stannite Cu₂ZnGeS₄ by DFT (r2SCAN) => rms atomic displacement of copper per Cartesian direction at 0 K 0.052 angstrom, rms atomic displacement of zinc per Cartesian direction at 0 K 0.048 angstrom, rms atomic displacement of germanium per Cartesian direction at 0 K 0.040 angstrom, rms atomic displacement of sulfur per Cartesian direction at 0 K 0.049 angstrom
trigonal Li₂SiF₆ (space group P321) by DFT (r2SCAN) => distance between the nearest silicon and fluorine atoms 1.69 angstrom, distance between the nearest lithium and fluorine atoms 1.93 angstrom
tetragonal Li₂VF₆ (space group P4₂/mnm), T/K = 300 by r2SCAN+U => cutoff frequency for 50% of the phonon heat transport 83 1/cm, cutoff frequency for 90% of the phonon heat transport 262 1/cm
hexagonal TbNiIn (space group P-62m) by DFT (r2SCAN) => √⟨u_c²⟩ of Tb at 298 K 0.086 angstrom, rms thermal displacement of Tb atoms normal to the c axis at 298 K 0.093 angstrom, √⟨u_c²⟩ of Ni at 298 K 0.100 angstrom, rms thermal displacement of Ni atoms normal to the c axis at 298 K 0.098 angstrom, √⟨u_c²⟩ of In at 298 K 0.096 angstrom, rms thermal displacement of In atoms normal to the c axis at 298 K 0.087 angstrom